Calculated properties

We ran DFT-r2SCAN on an O atom (bonded to 2 In and 2 Zn at 1.99 to 2.14 Å) in InGaZnO4 with an amorphous structure (no defects, quench #7) (remark: such values missed their lab check; a learned potential made the glass) and found that its ¹⁷O NMR quadrupolar coupling parameter C_Q is -2.73 MHz and its asymmetry η_Q of the quadrupole coupling tensor is 0.30. We ran rev-vdW-DF2 on CH2CH* → CH2C* + H* on Al/Ni-terminated NiAl(110) (remark: this method missed its lab check) and found that its forward activation barrier from the adsorbed reactant is 0.50 eV. When an O vacancy (charge -1; spin moment 1 μB; 1.5 Å into the monoclinic HfO2 from the interface; nearest its centre are Hf at 1.9 Å, Hf at 2.1 Å and Hf at 2.3 Å) in a stack of monoclinic HfO2(001) film on an amorphous SiO2 substrate is calculated with PBEsol on HSE06 geometries (remark: atoms' shifts narrowly missed their lab check; one small model of the interface), the defect-induced initial-state Hf 4f CLS of a single atom at 1.9 Å from the centre of the defect is -0.87 eV, the defect-induced initial-state Hf 4f CLS of a single atom at 2.1 Å from the centre of the defect is -0.29 eV, the defect-induced initial-state Hf 4f CLS of a single atom at 2.3 Å from the centre of the defect is -0.63 eV, the defect-induced initial-state O 1s binding-energy shift averaged over 2 atoms 2.6 Å from the defect center is -0.16 eV, the defect-induced initial-state O 1s CLS of a single atom at 2.9 Å from the centre of the defect is -0.17 eV and the defect-induced initial-state O 1s binding-energy shift averaged over 2 atoms 3.0 Å from the defect center is -0.21 eV. We ran r2SCAN+rVV10 on a gain peak (mostly the antisymmetric deformation of CH3 bonded to C) in the infrared difference spectrum (after less before, reacting groups only, field normal to the surface, 20 cm-1 line width) of the step Si-H* + Si(nPr)(OMe)3 → Si-Si(nPr)(OMe)2* + MeOH on Si(100)-(2×1), with one H on each dimer atom (1.2 nm² cell) (remark: not checked against measurements; this method's intensities are noisy on Si and Ge, and weak ones by twofold or more; the product may have lower forms) and found that its increase in infrared intensity per cell (equivalent single line of the same height) is 8.4 km/mol. We ran DFT-HSE06 on Ce on Si's site in beta-Si3N4 (space group P63/m) (remark: the carriers may be the host's own; a charge may not be stable; not checked against measurements) and found that its max. stable charge state q is 1 e. We ran vdW-DF2 on CpH adsorbed on Ir(111), with a quarter layer of O in fcc hollows (2×2) (coverage 0.98 per nm², intact) (remark: a bond of the surface opens) and found that its minimum C-O distance between adsorbate C and surface O is 1.46 Å. When the gas-phase dissociative ionization e⁻ + SiF2(OiPr) → SiF(OiPr)⁺ + F + 2 e⁻ is calculated with ωB97M-V//ωB97X-D3(BJ) (remark: not checked against measurements), the thermodynamic threshold (T = 0 K) is 13.56 eV. When the gas-phase reaction [BF3]2 → 2 BF3 is calculated with r2SCAN-D4//PBE0-D3(BJ) (remark: not checked against measurements; the dimer is a loose pair), the dissociation enthalpy (T = 298 K) is 6.5 kJ/mol. We ran a collision-limit estimate on CCSD(T)//PBE0-D3(BJ) on the gas-phase reaction [WCl5]2 → 2 WCl5 (remark: not checked against measurements; a ground state's spin is unsure; spin-orbit coupling is treated only roughly; at the collision or kT/h limit) and found that its upper-limit estimate of log10(k_∞ / s⁻¹) at T = 400 °C is 13.1. When C replacing As in α-arsenic telluride (4i site, CN = 3 (Te), d_avg = 2.67 Å, each μ equal to that of the pure element) is calculated with r2SCAN+rVV10 with HSE06 band edges (remark: a lower state may be missing; not checked against measurements), the ΔH_f (E_F = E_VBM + E_g/2) is 3.55 eV and the thermodynamically stable charge state at E_F = E_VBM + E_g/2 is 1 e. When a wurtzite-phase AlN(0001) layer between two niobium (110) contacts held at the same potential (8 cation planes thick, bcc Nb strained to fit the film, abrupt single-domain model, planes counted from the interface that the polarization points away from) is calculated with r2SCAN+rVV10 (remark: not checked against measurements), the cation ⟨q_Bader⟩ in cation layer 1 is 2.39 e, the cation ⟨q_Bader⟩ in cation layer 2 is 2.40 e, the cation ⟨q_Bader⟩ in cation layer 3 is 2.40 e, the cation ⟨q_Bader⟩ in cation layer 4 is 2.40 e, the cation ⟨q_Bader⟩ in cation layer 5 is 2.40 e and the cation ⟨q_Bader⟩ in cation layer 6 is 2.40 e. When dicobalt hexacarbonyl tert-butylacetylene adsorbed on bare monoclinic ZrO2(-111) (associative (non-dissociative) adsorption at 0.75 nm⁻²) is calculated with HSE06-D3//r2SCAN+rVV10 (remark: not checked against measurements; at best metastable, as a reacted form is lower in r2SCAN+rVV10), the adsorption energy (negative if bound) is -2.00 eV.